Q: What does HISS give for tetragonal TaNb4Mo5 in P4/mmm?
A: The density of electronic states g(E) within roughly 0.2 eV on either side of the Fermi level is 0.602 states/eV per atom.

Task: estimate the DFT-r2SCAN result for the monoclinic Zr3Ga7 (100) surface in C2/m (15.0 Å thin film).
Answer: density of electronic states g(E) within roughly 0.2 eV on either side of the Fermi level 0.380 states/eV per atom

Task: estimate the DFT (LDA) result for a (001) film of Ca2PtAs2 (about 10 Å thick (on the ordered crystal's own axes), with Sb for the outermost As).
Answer: density of electronic states g(E) within roughly 0.2 eV on either side of the Fermi level 0.517 states/eV per atom

Task: estimate the DFT-HSE06 result for CaPt2AlSi in P4/nmm.
Answer: density of electronic states g(E) within roughly 0.2 eV on either side of the Fermi level 0.469 states/eV per atom

Q: What does DFT-HSE06 give for the (001) surface of Ti5Mo in P-1 (13.2 Å film)?
A: The density of electronic states g(E) within roughly 0.2 eV on either side of the Fermi level is 0.844 states/eV per atom.

Task: estimate the vdW-DF3-opt1 result for L21 ScPd2In.
Answer: density of electronic states g(E) within roughly 0.2 eV on either side of the Fermi level 0.501 states/eV per atom and average Fermi velocity 6.346 10⁵ m/s

Q: What does DFT-PBEsol give for tetragonal SrRhGa3 in I4mm?
A: The density of electronic states g(E) within roughly 0.2 eV on either side of the Fermi level is 0.526 states/eV per atom, the modulus of rigidity (Hill average) is 29.41 GPa, the Hill-averaged Young's modulus is 77.92 GPa, the C11 is 112.1 GPa, the C12 is 34.85 GPa and the C13 is 65.69 GPa.

Q: What does DFT-r2SCAN give for the tetragonal Hf4IrAu (110) surface in P4/mmm (9.1 Å thin film)?
A: The density of electronic states g(E) within roughly 0.2 eV on either side of the Fermi level is 0.712 states/eV per atom.